Calculated properties

## LaScS3 (Pnma)
DFT-r2SCAN results
centroid of the La-projected phonon DOS: 100 cm^-1
centroid of the Sc-projected phonon DOS: 216 cm^-1
centroid of the S-projected phonon DOS: 222 cm^-1

## LiGeNbO5 (Pnma)
DFT-r2SCAN results
centroid of the Li-projected phonon DOS: 293 cm^-1
centroid of the Ge-projected phonon DOS: 303 cm^-1
centroid of the Nb-projected phonon DOS: 264 cm^-1
centroid of the O-projected phonon DOS: 456 cm^-1

## Rb5TlCl6 (C2/m)
r2SCAN+rVV10 results
centroid of the Rb-projected phonon DOS: 76 cm^-1
centroid of the Tl-projected phonon DOS: 42 cm^-1
centroid of the Cl-projected phonon DOS: 117 cm^-1

## K2Cd(SeCN)4·2H2O (C2/c)
r2SCAN+rVV10 results
centroid of the K-projected phonon DOS: 113 cm^-1
centroid of the Cd-projected phonon DOS: 95 cm^-1
centroid of the C-projected phonon DOS: 704 cm^-1
centroid of the O-projected phonon DOS: 360 cm^-1
centroid of the N-projected phonon DOS: 512 cm^-1
centroid of the H-projected phonon DOS: 1655 cm^-1

## YBiFe2O6 (R3)
r2SCAN+U results
centroid of the Y-projected phonon DOS: 169 cm^-1
centroid of the Bi-projected phonon DOS: 101 cm^-1
centroid of the Fe-projected phonon DOS: 251 cm^-1
centroid of the O-projected phonon DOS: 390 cm^-1

## chromium tantalate (CrTaO4) (I41md)
r2SCAN+U results
centroid of the Cr-projected phonon DOS: 310 cm^-1
centroid of the Ta-projected phonon DOS: 171 cm^-1
centroid of the O-projected phonon DOS: 475 cm^-1

## orthorhombic antiperovskite Ca3GeO (Pnma)
DFT-r2SCAN results
centroid of the Ca-projected phonon DOS: 184 cm^-1
centroid of the Ge-projected phonon DOS: 120 cm^-1
centroid of the O-projected phonon DOS: 349 cm^-1

## FeSb2O6 (P42/mnm)
r2SCAN+U results
centroid of the Fe-projected phonon DOS: 225 cm^-1
centroid of the Sb-projected phonon DOS: 238 cm^-1
centroid of the O-projected phonon DOS: 468 cm^-1